| Crystal | Space group | System | Functional | Result | measured |
|---|---|---|---|---|---|
| trigonal Cd6BeCoCr16S32 | P3m1 | transition: Curie | r2SCAN fit to orders | mean-field Curie temperature from energy mapping 531 K; θCW (fit to energies of magnetic configurations) 125 K; magnon bandwidth from energy mapping 151 meV; magnon stiffness by total-energy mapping analysis 127 meV Å² | - |
| VOF | P41212 | transition: Curie | r2SCAN+U fit to orders | mean-field Curie temperature from energy mapping 225 K; θCW (fit to energies of magnetic configurations) 225 K; magnon bandwidth from energy mapping 98 meV; magnon stiffness by total-energy mapping analysis 102 meV Å² | VOF (rutile, P42/mnm): Curie-Weiss temperature = -10 K |
| cubic Cu2MgO4 | Fd-3m | transition: Curie | r2SCAN+U fit to orders | mean-field Curie temperature from energy mapping 339 K; θCW (fit to energies of magnetic configurations) 337 K | - |